Simulation summary

[HSE06 + spin-orbit coupling] hafnium titanium nitride (HfTi2N4) (space group Cmcm, No. 63), valence-band holes: Seebeck coefficient at 300 K (doping 1e+18 per cm³) = -10 μV/K, Seebeck coefficient at 300 K (doping 1e+19 per cm³) = -7 μV/K, Seebeck coefficient at 300 K (doping 1e+20 per cm³) = 20 μV/K, Seebeck coefficient at 300 K (doping 1e+21 per cm³) = 29 μV/K
[HSE06 + spin-orbit coupling] copper indium gallium telluride (Cu2InGaTe4) (space group I-42m, No. 121): undoped conductivity over relaxation time (300 K) = 8.6e-06 ×10¹⁸ per Ω m s, undoped conductivity over relaxation time (600 K) = 0.011 ×10¹⁸ per Ω m s, undoped conductivity over relaxation time (900 K) = 0.15 ×10¹⁸ per Ω m s
[DFT (r2SCAN)] rubidium tin oxide (Rb4SnO4) (space group P-1, No. 2): strongest infrared line = 577 cm-1, strongest infrared line's intensity = 521 km/mol, total infrared intensity = 3021 km/mol, highest polar longitudinal frequency = 647 cm-1
[r2SCAN+U and HSE06] NaMoP2O7 (space group P21/c, No. 14): static permittivity = 6.9
[HSE06 + spin-orbit coupling] brannerite-type MgV2O6 (space group C2/m), holes: Seebeck coefficient at 300 K (doping 1e+18 per cm³) = 714 μV/K, Seebeck coefficient at 300 K (doping 1e+19 per cm³) = 515 μV/K, Seebeck coefficient at 300 K (doping 1e+20 per cm³) = 318 μV/K, Seebeck coefficient at 300 K (doping 1e+21 per cm³) = 131 μV/K
[r2SCAN+U and HSE06] LiFeSiO4 (space group Pc, No. 7) (remark: signs depend on the cell's orientation): piezoelectric strain coefficient (d11) = -8.4 pC/N, piezoelectric strain coefficient (d12) = 4.1 pC/N, piezoelectric strain coefficient (d13) = 1.5 pC/N, piezoelectric strain coefficient (d15) = 1.2 pC/N, piezoelectric strain coefficient (d24) = -2.2 pC/N, piezoelectric strain coefficient (d26) = 9.4 pC/N
[r2SCAN + spin-orbit coupling] bismuth copper sulfide (Bi3CuS5) (space group C2/m, No. 12), n-type carriers (remark: The undoped crystal's own electrons and holes change the coefficient by 10 μV/K or more up to 10¹⁹ per cm³ at 300 K, up to 10²⁰ at 600 K and up to 10²⁰ at 900 K, and the second set's often at heavier doping and lower temperature too. Those values hang on the gap, and on giving electrons and holes the same relaxation time. r2SCAN usually makes a gap too narrow. HSE06 gives these bands a gap of 0.38 eV): Seebeck coefficient at 300 K (doping 1e+18 per cm³) = -74 μV/K, Seebeck coefficient at 300 K (doping 1e+19 per cm³) = -169 μV/K, Seebeck coefficient at 300 K (doping 1e+20 per cm³) = -86 μV/K, Seebeck coefficient at 300 K (doping 1e+21 per cm³) = -20 μV/K
[DFT (r2SCAN)] zinc manganese gallium sulfide (ZnMnGa4S8) (space group P-4, No. 81): energy of formation = -0.90 eV/atom